Computed values

With r²SCAN+U+rVV10, we obtain for PbMnI4 [C2/m] a mean Bader charge (Pb) of 0.98 e, a mean Bader charge (Mn) of 1.22 e and a mean Bader charge (I) of -0.55 e.
Calculations on SrMn3(AsO4)3 [Imma] with r²SCAN+U yield a mean Bader charge (Sr) of 1.71 e, a mean Bader charge (Mn) of 1.70 e, a mean Bader charge (As) of 2.80 e and a mean Bader charge (O) of -1.27 e.